formula & case & functional & remark & work function Φ of the adsorbate/substrate system [eV] \\
\hline
Ru(0001) with one hcp-bound O atom per four top-layer Ru atoms (2×2 periodicity) & reacted SiI4 (split into ISi (on O and Ru) and 3 × I (on Ru)), adsorbed at a surface density of 0.99 × 10¹⁴ per cm² & r2SCAN on r2SCAN+rVV10 geometries & other products may be lower & 4.86 \\
bare Co(0001) slab & reacted BCl3 (split into BCl (on Co) and 2 × Cl (on Co)), adsorbed at a surface density of 1.19 × 10¹⁴ per cm² & r2SCAN on r2SCAN+rVV10 geometries & other products may be lower & 5.02 \\
clean TiN(100) surface & intact adsorbed SiMe3Cl, adsorbed at a surface density of 0.86 × 10¹⁴ per cm² & r2SCAN on r2SCAN+rVV10 geometries & at best metastable, as a reacted form is lower & 2.13 \\
bare NiAl(110) & intact adsorbed tBuNH2, coverage 1.08 per nm² & r2SCAN on r2SCAN+rVV10 geometries & - & 3.52 \\